[PBEsol] VTaH (space group Cm), (010) facet, d_slab = 6.4 Å: surface energy = 2.95 J/m2